r²SCAN gives GaAuY (C2/m) a unscreened plasma energy of free electrons of 4.22 eV, a least unscreened plasma energy over polarisations of 3.73 eV, a lowest plasmon of 13.10 eV, a plasmonic quality −ε1/ε2 at 633 nm of 0.23, a sunlight absorbed by an opaque piece of 44 % and a daylight through a 10 nm film of 33 %.
r2SCAN+rVV10 gives InCs₃O₃ (P2₁/c) a gap slope with pressure of 111 meV/GPa, a computed gap slope with log volume of -3.86 eV, a computed least direct gap slope with log volume of -3.91 eV and a hydrostatic bulk modulus of 34.6 GPa.
r²SCAN gives Zr₆CON (P4₂nm) an interband ε2 (3 eV) of 14 and an interband ε2 (5 eV) of 8.1.
r2SCAN+rVV10 predicts that RbAgCmTe₃ (Cmcm) has a formation energy with spin-orbit coupling of -1.027 eV/atom and a states at Fermi level with spin-orbit coupling of 0.48 per eV per atom.
r²SCAN gives Mg3IrPd2Sn3 (P-62m) a permittivity at 633 nm (ε1) of -6.1 and a permittivity at 633 nm (ε2) of 17.
r²SCAN predicts that Al₄GaAg₅Ba₂ (Amm2) has a plasma frequency of 2.76 eV, a rms Fermi velocity of 4.33 ×10⁵ m/s, a resistivity times mean free path of 29.9 ×10⁻¹⁶ Ω m², a lowest plasma frequency of 2.73 eV, a highest plasma frequency of 2.81 eV and a resistivity times mean free path along best axis of 28.9 ×10⁻¹⁶ Ω m².
r²SCAN gives NiSr₂Ge₂ (C2/m) a formation energy of -0.53 eV per atom.
r²SCAN gives Sn₂AuAgSr (I4̄m2) a nearest neighbours (Ag–Sn) of 2.77 Å, a nearest neighbours (Au–Sn) of 2.77 Å and a nearest neighbours (Sr–Sn) of 3.63 Å.
r2SCAN+rVV10 predicts that Bi₄In₄Sr₃ (Immm) has a formation energy of -0.55 eV per atom.
r²SCAN predicts that Al₃PdRh₂Zr₂Hf (Amm2) has a field gradient Vzz (Hf) of 13.6 ×10²¹ V/m², a field gradient's asymmetry (Hf) of 0.27, a quadrupole coupling size (Hf) of 1110 MHz, a highest NQR line (Hf) of 236 MHz, a field gradient Vzz (Zr) of 5.13 ×10²¹ V/m² and a field gradient's asymmetry (Zr) of 0.46.
r²SCAN gives FeMg₂B₆ (Pbam) a computed band gap of 0.00 eV.
r²SCAN predicts that Y3ScAl8 (P3m1) has a nearest neighbours (Al–Al) of 2.68 Å, a nearest neighbours (Sc–Al) of 3.18 Å and a nearest neighbours (Y–Al) of 3.20 Å.